First-principles data

DFT (r2SCAN) run on orthorhombic ScO (space group Pmmn, orthorhombic) finished: bulk elastic modulus = 135 GPa